DFT results

orthorhombic Ru3GaAl2 (space group Cmmm, no. 65) by r2SCAN -> length of lattice vector a 4.222 Å, unit-cell parameter b 12.68 Å, c-axis length 2.988 Å, mass density 8.866 g/cc, mean nearest-neighbour (NN) spacing 2.579 Å, shortest interatomic contact 2.577 Å